At the HSE06 ΔSCF on r²SCAN+rVV10 geometries level, an O atom (in C2H3O2; bonded to C, and to Y of the surface) of reacted acetic acid (split into C2H3O2 (on Y) and H (on O)) on clean Y2O3(111) (bixbyite, space group Ia-3) (surface coverage 0.52 nm⁻²) (remark: not checked against measurements; other products may be lower) shows a core-level O 1s binding-energy shift (relative to O bonded to C in gaseous AcOH) of -1.36 eV.
According to PBEsol ΔSCF on r²SCAN+rVV10 geometries, an O atom (in F4HMoO; bonded to H and Mo, and to Hf of the surface) of the adsorbed product of the step O-MoF5* + H2O → O-MoF4(OH)* + HF (earlier: MoF6 binds at O-H and loses F as HF) on hydroxylated monoclinic HfO2(-111), with 2.3 terminal OH and 2.3 bridging OH per nm² (coverage 0.76 per nm²) (remark: not checked against measurements; the product may have lower forms) has a core-level O 1s binding-energy shift (relative to O bonded to 2 H in gaseous H2O) of -2.26 eV.
According to LAK ΔSCF on r²SCAN geometries, the O atom (of those within 4 Å) whose 1s level changes most at an O vacancy holding one H (charge -1; with two electrons trapped on metals) in a-InGaZnO4 obtained at a quenching rate of 270 K ps⁻¹ (remark: not checked against measurements; a learned potential made the glass; without the cell's charged background, about 0.2 eV higher per unit of positive charge; most sites may ionize in a larger cell; some sites aren't minima in HSE06; most sites include a lasting rearrangement of the glass; most sites are probably less stable than at charge +1) has a core-level O 1s binding-energy shift (relative to its element's mean in the defect-free film, mean over 22 sites) of -0.35 eV, a core-level O 1s binding-energy shift (relative to its element's mean in the defect-free film, lowest of 22 sites) of -1.54 eV, a core-level O 1s binding-energy shift (relative to its element's mean in the defect-free film, highest of 22 sites) of 0.78 eV, a core-level O 1s binding-energy shift (relative to its element's mean in the defect-free film, mean over the 3 sites where it's bonded to 1 In and 2 Ga) of -0.05 eV and a core-level O 1s binding-energy shift (relative to its element's mean in the defect-free film, mean over the 3 sites where it's bonded to 1 In, 1 Ga and 1 Zn) of -0.37 eV.
At the r²SCAN ΔSCF level, an O atom (of a hydroxyl; neighbours Zn at 2.00 Å (which has 4 O), In at 2.14 Å (5 O), In at 2.15 Å (5 O); H at 0.980 Å; 0.98 Å from the defect) at an O vacancy holding two H (charge +2; as one H on metal and a hydroxyl; the missing O was bonded to 1 In and 3 Zn; nearest metals Zn at 1.7 Å, Zn at 2.2 Å, Zn at 2.2 Å, In at 2.5 Å and Zn at 3.0 Å) in a-In–Ga–Zn–O with cation ratio In:Ga:Zn = 2:1:3 (remark: a learned potential made the glass; without the cell's charged background, about 0.2 eV higher per unit of positive charge) shows a core-level O 1s binding-energy shift (relative to its element's mean in the defect-free film) of 1.99 eV.
According to PBEsol ΔSCF on HSE06 geometries, an O atom (bonded to 3 Al at 1.83 to 1.89 Å; 2.7 Å from the defect's centre; 1.3 Å into the amorphous Al2O3 from the interface) at Sn on Ga's site with added H (charge +2; 0.5 Å into the amorphous InGaZnO4 from the interface) in a stack of amorphous Al2O3 on an amorphous InGaZnO4 substrate (remark: atoms' shifts narrowly missed their lab check; one small model of the interface; includes a wider rearrangement of the stack; atoms move off their sites) has a core-level O 1s binding-energy shift (relative to the same atom without the defect) of -0.61 eV, an initial-state part of the O 1s shift (relative to the same atom without the defect) of -1.14 eV and a final-state (screening) part of the O 1s shift (relative to the same atom without the defect) of 0.53 eV.
According to HSE06 ΔSCF, an O atom (bonded to 2 Si at 1.59 to 1.65 Å with an angle of 164°; 1.6 Å from the defect's centre; 0.3 Å into the amorphous SiO2 from the interface) at a Si dangling bond (backed by two Si and one O) (charge +1; 1.0 Å into the Si from the interface) in a stack of (001)Si/SiO2 structure (model no. 3) (remark: atoms' shifts narrowly missed their lab check; one small model of the interface) has a core-level O 1s binding-energy shift (relative to the same atom without the defect) of 0.94 eV.
According to r²SCAN ΔSCF, an O atom (of a hydroxyl; neighbours Ga at 1.97 Å (which has 5 O), Ga at 1.99 Å (6 O); H at 0.970 Å; 0.97 Å from the defect) at interstitial H (charge +1; as a hydroxyl; nearest metals Ga at 2.5 Å, Ga at 2.5 Å, Ga at 2.7 Å, Ga at 3.3 Å and Ga at 3.5 Å) in amorphous In-Ga-O with In:Ga = 1:2 (remark: a learned potential made the glass; without the cell's charged background, about 0.2 eV higher per unit of positive charge) has a core-level O 1s binding-energy shift (relative to its element's mean in the defect-free film) of 1.61 eV.
At the LAK ΔSCF on r²SCAN geometries level, an O atom (neighbours Ga at 1.83 Å (which has 4 O), Ga at 1.85 Å (4 O), Ga at 2.10 Å (5 O); 3.38 Å from the defect) at an O vacancy holding one H (charge +1; as H on metal; the missing O was bonded to 3 Ga; nearest metals Ga at 1.8 Å, Ga at 1.9 Å, Ga at 2.4 Å, Ga at 3.3 Å and Ga at 3.6 Å) in amorphous Ga2O3 (a-Ga2O3) (remark: not checked against measurements; a learned potential made the glass; without the cell's charged background, about 0.2 eV higher per unit of positive charge) shows a core-level O 1s binding-energy shift (relative to its element's mean in the defect-free film) of 0.26 eV.